DFT results

Q: What does r2SCAN give for an Ru atom inserted into amorphous Ge2As3Se5 (charge state +2, averaged over the lowest-energy site in each cell) (remark: a learned potential made the glass; the guest binds to a flaw of the glass in some cells)?
A: The atoms-in-molecules (AIM) charge on Ru is 0.24 e and the net spin moment is 0.0 μ_B.

Q: What does transition-state theory on rev-vdW-DF2 on r2SCAN+rVV10 geometries give for one triplet O2 molecule in amorphous HfO2 network (remark: not checked against measurements; a learned potential made the glass; the search can miss sites where the gas takes an electron or reacts; for the intact gas, which may also react with the glass; may be too low, as a cell with no path isn't counted; uncertain by an order of magnitude or more; a real film may be far more permeable; in some cells the gas only turns or shifts at the saddle, or the gas is partly an ion, which semilocal DFT favours, or some of the gas's spin passes to the glass, or a lower path may be missing, or the top is approximate, as no saddle converged)?
A: The common logarithm of the infinite-dilution permeability in mol m⁻¹ s⁻¹ Pa⁻¹ at T = 25 °C (median of 4 supercells) is -73.9, the common logarithm of the infinite-dilution permeability in mol m⁻¹ s⁻¹ Pa⁻¹ at T = 200 °C (median of 4 supercells) is -52.4 and the common logarithm of the infinite-dilution permeability in mol m⁻¹ s⁻¹ Pa⁻¹ at T = 400 °C (median of 4 supercells) is -41.5.

Q: What does optB86b-vdW on r2SCAN geometries give for Sb diffusing by the vacancy mechanism in Ru2Al3 (I4/mmm) (on the Al sublattice, in a pair with one Al vacancy) (remark: not checked against measurements)?
A: The solute–vacancy binding energy (positive = attractive) is 0.68 eV.

Q: What does DD-r2SCAN give for La substituting for Zr complexed with C substituting for O (LaZr–CO) in hafnium zirconate (Pc) (ordered alloy, lowest-energy configuration for each charge state) (remark: not checked against measurements)?
A: The defect relaxation volume for q = 0 is 15.5 Å³.

Task: estimate the r2SCAN result for a suspended (112)-oriented film, 1.81 nm in thickness, of niobium monoarsenide (I41md) (16 atomic layers, unlike faces with the top one Nb-terminated, in a competing spin state with moments of up to 0.91 μB that sum to 1.54 μB) (remark: magnetic here, unlike the bulk, perhaps spuriously; functionals differ widely on its moments; the density wasn't fully converged).
Answer: relative energy per cell of 32 atoms (reference spin state: largest moment 0.92 μB, sum of moments 1.96 μB) 0.002 eV

Q: What does HSE06 give for Si substituting for As (SiAs) in Al2SbAs (P-4m2) (atomically ordered alloy) (remark: spin-orbit coupling matters here, and is left out; may be too deep; not checked against measurements)?
A: The (−/0) CTL above the VBM is 0.19 eV and the (−/0) CTL below the CBM is 1.15 eV.

Q: What does transition-state theory on rev-vdW-DF2//r2SCAN+rVV10 give for the ligand transfer O* + Hhfac → O-H* + hfac*, which hands hfac to a top Ti atom (originally bonded to 5 O) on bare rutile TiO2(110) (1.15 nm² cell) (remark: not checked against measurements; sensitive to the slab's thickness)?
A: The log10 of the first-order rate constant in s⁻¹ for reaction of the adsorbed reactant at 150 °C is 10.7, the log10 of the first-order rate constant in s⁻¹ for reaction of the adsorbed reactant at 250 °C is 11.1 and the log10 of the first-order rate constant in s⁻¹ for reaction of the adsorbed reactant at 350 °C is 11.4.

Task: estimate the LAK on r2SCAN geometries result for GaSb (F-43m) with Ge replacing 1.56% of the Sb atoms (2.7×10²⁰ cm⁻³) (without spin-orbit coupling, r2SCAN+rVV10 cell size and shape kept as before doping, periodically spaced neutral dopants) (remark: not checked against measurements).
Answer: doped-to-undoped band velocity ratio at the Fermi surface, corrected for supercell band folding 0.99, unfolded-band spectral weight at k_F 99 %, Ge band character at E_F 1.4 % and Fermi-surface band character from the original atom on the dopant site, before substitution 1.2 %